DFT results

According to r²SCAN+rVV10, the band of the umbrella of CH3 bonded to N (mixed with the antisymmetric deformation of CH3 bonded to N; 7 modes per cell) at the reacting site after the step Hf-O-H* + Zr(NMe2)4 → Hf-O-Zr(NMe2)3* + HNMe2 (earlier: HfCl4 binds at O-H and loses Cl as HCl, then H2O replaces the grafted group's Cl with OH, releasing HCl (three times)) on alpha-cristobalite SiO2 (101) surface carrying 4.9 × 10¹⁴ single silanols/cm² (1.6 nm² cell) (remark: not checked against measurements; the product may have lower forms) has an infrared intensity per cell for polarization perpendicular to the surface of 18 km/mol.